the tetragonal Ir₄Ru(110) surface in #87 (film 12.8 angstroms in thickness) was studied in hybrid DFT (HSE06), where its work function equals 5.03 eV.

the orthorhombic ZrGe₃(001) surface in #63 (film 11.5 angstroms in thickness) was studied in DFT (r2SCAN), where its work function equals 4.40 eV.

the hexagonal Hf₂Se(0001) surface in #194 (film 12.2 angstroms in thickness) was studied in DFT-PBEsol, where its work function equals 4.29 eV.

Within hybrid DFT (HSE06), the (101) surface of Zr4CoPt in P4/mcc (8.3 Å film) is found to have a work function of 3.56 eV.

Within WC, the cubic Sn₂Ir(311) surface in #225 (film 3.8 angstroms in thickness) is found to have a work function of 4.15 eV.

A (010) film of Ni₃Pt₃Co (film thickness ~7 Å, plane indexed on the ordered lattice, Ru replacing the outermost Pt atoms) was studied in DFT-PBEsol, where its work function equals 5.12 eV.

The (001) surface of Ir5Rh4 in Immm (22.8 Å film) was studied in hybrid DFT (HSE06), where its work function equals 5.61 eV.

the hexagonal Ga₃Co₂Ti₃(101̄0) surface in #189 (film 5.7 angstroms in thickness) was studied in DFT (LDA), where its work function equals 4.32 eV.